PBEsol run on Q³ α-cristobalite SiO2(101) surface (4.9 SiOH nm⁻²), band of the C-H stretch of CH bonded to two C and Ru (5 modes per cell) at the reacting site before the step O-Ru(C5H5)* + H2O + H2O → O-Ru(OH)* + CpH + H2O (earlier: RuCp2 binds at O-H and loses Cp as CpH), 1.6 nm² cell (remark: such values missed their lab check in r2SCAN+rVV10) finished: intensity-weighted centroid of the harmonic frequencies = 3128 1/cm
PBEsol run on otherwise H-terminated Si(001)-2×1, band of the wag of BH2 bonded to two Si (one mode per cell) at the reacting site after the step BH3(g) → BH2* + H* (at neighbouring atoms of two dimers in one row (bare Si and bare Si)), 2.4 nm² cell (remark: the product may have lower forms) finished: harmonic frequency = 753 1/cm
r²SCAN+rVV10 run on hydroxylated monoclinic HfO2(-111) slab carrying 2.3 bridging and 2.3 terminal OH groups per square nanometer, band of the Si-O stretch of O bonded to Hf and Si (one mode per cell) at the reacting site after the step O-H* + SiH3(NSi2H6) → O-SiH3* + disilazane, 1.3 nm² cell (remark: such values missed their lab check in r2SCAN+rVV10; the product may have lower forms) finished: harmonic frequency = 876 1/cm, harmonic frequency with H replaced by D = 871 1/cm
PBEsol run on amorphous Si3N4 with 4.3 NH2 and 4.3 NH per nm², band of the antisymmetric N-H stretch of hydrogen-bonded NH2 bonded to Si (one mode per cell) at the reacting site after the step N-H* + SiMe3(NMe2) → N-SiMe3* + HNMe2, 1.2 nm² cell (remark: such values missed their lab check in r2SCAN+rVV10; one small patch, and a learned potential made the glass; the product may have lower forms) finished: harmonic frequency = 3501 1/cm